DFT results

1. monoclinic HfTi₂SiO₈ [Pm]: GLLB-SC hole mass (harmonic mean over directions) 2.024 m_e
2. cubic magnesium monosulfide [Fm-3m], with the lattice vectors of MgSe: PW91 hole mass (harmonic mean over directions) 0.471 m_e
3. monoclinic tungstia [P2₁/c]: DFT (PBE) (remark: doubtful) hole mass (harmonic mean over directions) 1.712 m_e
4. monoclinic InB₅N₃Sb₃ [C2]: r2SCAN+rVV10 hole mass (harmonic mean over directions) 0.230 m_e